compound & symmetry & method & remark & result \\
\hline
Ti2Au6Al & P42/mnm & r²SCAN & - & field gradient Vzz (Ti) -1.24 ×10²¹ V/m²; field gradient's asymmetry (Ti) 0.33; quadrupole coupling size (Ti) 7.40 MHz; highest NQR line (Ti) 1.57 MHz; field gradient Vzz (Al) -0.86 ×10²¹ V/m²; field gradient's asymmetry (Al) 0.38 \\
Np$_{2}$Be$_{4}$AlSi$_{3}$ & P$\bar{4}$m2, no. 115 & r²SCAN & - & wavelength (dip in reflectance) 510 nm; reflectance (dip in reflectance) 46 % \\
KSbP$_{2}$S$_{6}$ & P2$_{1}$, no. 4 & r²SCAN & - & gap slope with pressure -62.5 meV/GPa; computed gap slope with log volume 0.90 eV; computed least direct gap slope with log volume 0.90 eV; hydrostatic bulk modulus 14.4 GPa \\
Na2UF6 & P321 & r²SCAN+U & - & sizes of spin moments (with spin-orbit coupling, U) 1.57 μB \\
tetragonal DyNbO$_{4}$ & - & r²SCAN & elastically unstable & elastic constant (C11) 272 GPa; elastic constant (C12) 132 GPa; elastic constant (C13) 75.3 GPa; elastic constant (C33) 227 GPa; elastic constant (C44) 40.7 GPa; elastic constant (C66) 5.7 GPa \\
Mg$_{3}$In$_{2}$Ga$_{4}$ & C2/c, no. 15 & r²SCAN & - & plasma frequency 5.83 eV; rms Fermi velocity 8.59 ×10⁵ m/s; resistivity times mean free path 13.6 ×10⁻¹⁶ Ω m²; lowest plasma frequency 5.26 eV; highest plasma frequency 6.21 eV; resistivity times mean free path along best axis 12.2 ×10⁻¹⁶ Ω m² \\
Pt3Cu3In2 & Pmmm & r²SCAN & - & elastic constant (C44) 69.3 GPa; elastic constant (C55) 71.0 GPa; elastic constant (C66) 90.4 GPa \\
VRhAl$_{2}$ & P4/mmm, no. 123 & r²SCAN & - & width of hyperbolic range 0.00 eV; mean interband ε2 from 800 to 2500 nm 22 \\
WMoC & P2$_{1}$/c, no. 14 & r²SCAN & - & states at the Fermi level 0.50 per eV per atom \\
La$_{3}$B$_{2}$N$_{5}$ & P2$_{1}$/c, no. 14 & r²SCAN & - & electron density of states mass 1.2 m_e; effective density of conduction states at 300 K 3.2e+19 per cm³; distance to the next conduction band 0.12 eV; hole mass 3.0 m_e; hole density of states mass 2.8 m_e; effective density of valence states at 300 K 1.2e+20 per cm³ \\
Pd$_{3}$S & Cmcm, no. 63 & r²SCAN & - & states at the Fermi level 0.25 per eV per atom \\
Hf3Co2Zn3 & P-62m & r²SCAN & - & states at the Fermi level 0.62 per eV per atom \\
KCuP$_{2}$O$_{6}$ & C2/c, no. 15 & r²SCAN with spin–orbit coupling & - & valence spin splitting 0.00 meV; valence spin splitting coefficient α 0.00 eV Å; conduction spin splitting 0.00 meV; conduction spin splitting coefficient α 0.00 eV Å \\
La3Ga5ZrO14 & P321 & r²SCAN & - & electrons per atom (filled shells, Ga 4p) 0.8; band centre from the valence band top (filled shells, Ga 4p) -2.86 eV; electrons per atom (filled shells, Zr 4d) 1.7; band centre from the valence band top (filled shells, Zr 4d) -2.61 eV; electrons per atom (filled shells, O 2p) 4.9; band centre from the valence band top (filled shells, O 2p) -1.63 eV \\
C$_{9}$H$_{11}$CuNO$_{3}$ & P$\bar{1}$, no. 2 & r²SCAN+rVV10 & - & energy above hull 188 meV/atom; cohesive energy 4.78 eV/atom; density 1.79 g/cm³ \\
ZrMn$_{6}$Ge$_{5}$Sb & P$\bar{6}$m2, no. 187 & r²SCAN & - & states at the Fermi level 0.35 per eV per atom \\
Y$_{3}$Pt$_{4}$In$_{2}$ & C2/m, no. 12 & r²SCAN & - & states at Fermi level with spin-orbit coupling 0.52 per eV per atom \\
AgGaCl$_{4}$ & P$\bar{4}$2c, no. 112 & r²SCAN with spin–orbit coupling & - & valence spin splitting 0.00 meV; valence spin splitting coefficient α 0.05 eV Å; conduction spin splitting 0.00 meV \\
BaSrTi2O6 & I4mm & r²SCAN shifted to the HSE06 gap & - & onset of direct absorption at 1 per μm 3.79 eV; computed onset above band gap 0.45 eV; onset of direct absorption at 10 per μm 4.16 eV; direct absorption at 589 nm 0.00 per μm; efficiency of an ideal solar cell 0.5 μm thick by direct absorption 0.3 % \\
Ta$_{3}$Nb$_{4}$Mo & P4/mmm, no. 123 & r²SCAN & - & states at the Fermi level 1.19 per eV per atom \\
Y6ScIn2 & C2/m & r²SCAN & - & nearest neighbours (Sc–In) 3.00 Å; nearest neighbours (Y–In) 3.26 Å \\
C$_{22}$H$_{20}$N$_{2}$O$_{18}$U$_{2}$ & P$\bar{1}$, no. 2 & r²SCAN+rVV10 & - & electrons per atom (filled shells, N 2p) 3.4; band centre from the valence band top (filled shells, N 2p) -6.96 eV; electrons per atom (filled shells, H 1s) 0.6; band centre from the valence band top (filled shells, H 1s) -5.86 eV; electrons per atom (filled shells, U 6d) 1.7; band centre from the valence band top (filled shells, U 6d) -3.65 eV \\
AcRuPN & P4/nmm & r²SCAN & - & computed band gap 0.0 eV \\
RhIr$_{8}$ & I4/mmm, no. 139 & r²SCAN & - & states at Fermi level with spin-orbit coupling 0.88 per eV per atom; cohesive energy with spin-orbit coupling 6.28 eV/atom \\
Sr$_{3}$AuAl$_{3}$Ge$_{2}$ & P$\bar{6}$2m, no. 189 & r²SCAN & metallic, and in good metals electrons carry most of the heat & bulk over shear modulus 1.46; longitudinal sound speed 4.49 km/s; transverse sound speed 2.69 km/s; mean sound speed 2.97 km/s; Debye temperature 310 K; minimum lattice thermal conductivity 0.67 W/(m K) \\
CsCm$_{2}$Ti$_{2}$NbO$_{10}$ & Cm, no. 8 & r²SCAN & - & hole mass (along b) 2.7 m_e; hole mass (along a) 2.7 m_e \\
ordered Ba$_{0.75}$Sr$_{0.25}$Po & Cmmm, no. 65 & HSE06 & - & computed band gap 2.1 eV \\
ScNi3CuB & P6/mmm, #191 & r²SCAN & - & mean Bader charge (Sc) 1.67 e; mean Bader charge (Ni) -0.35 e; mean Bader charge (Cu) -0.34 e; mean Bader charge (B) -0.28 e \\
Ti2Ni9Zn & P4/mmm & r²SCAN & - & bulk modulus 207 GPa \\
Co4InGe6 & I-42m & r²SCAN & - & nearest neighbours (Co–Ge) 2.32 Å; nearest neighbours (Co–In) 2.79 Å \\
TaV$_{2}$Ga$_{2}$ & C2/m, no. 12 & r²SCAN & - & colour CIELAB (L*) 78; colour CIELAB (a*) 1; colour CIELAB (b*) 0.00; colour CIELAB (C*) 1 \\
Y$_{4}$PtSn$_{8}$ & Pmm2, no. 25 & r²SCAN & - & states at Fermi level with spin-orbit coupling 0.35 per eV per atom \\